Calculated properties

| formula | space group | case | method | result |
|---|---|---|---|---|
| Sc5AsSe4 | I4/m | - | r2SCAN meta-GGA | formation energy -1.8 eV/atom |
| trigonal Ni₅Cu₄ | #164 | - | r2SCAN meta-GGA | volume 11 Å³/atom |
| hexagonal LaCuSn | #194 | (202̄3)-oriented surface | r2SCAN meta-GGA | surface energy 1.1 J/m2 |
| hexagonal ZrMnGe | #189 | - | r2SCAN, Reuss's bound at 300 K | Reuss bulk modulus at 300 K by r2SCAN 115.1 GPa |
| K4Zr5O12 | P-3m1 | (10-11) surface | r2SCAN meta-GGA | ionization energy 4.3 eV |
| cubic Mo₃Ir | #223 | (210)-oriented surface | r2SCAN meta-GGA | work function 4.5 eV |
| Ta13Cr3 | Amm2 | - | r2SCAN meta-GGA | largest atomic moment 2.58 μB; magnetisation 0.00 T; size of the spin polarisation at Fermi level 0.00 % |
| monoclinic ZnSbO₂Cl | #11 | - | DD-r2SCANH with spin-orbit coupling | calculated band gap 4.7 eV |
| monoclinic silicon diselenide | #14 | (100)-oriented surface | r2SCAN+rVV10 | ionization energy 6.1 eV |
| orthorhombic Sm₂Cu₂Tl | #65 | - | r2SCAN meta-GGA | density 9.35 g/cm³; energy above competing phases -9 meV/atom; states at Fermi level 0.82 per eV per atom |
| tetragonal Ce₅CO₄ | #87 | - | HSE06 hybrid DFT | calculated band gap 0.0 eV |
| Gd6FeSb2 | P-62m | - | r2SCAN meta-GGA | volume 28 Å³/atom |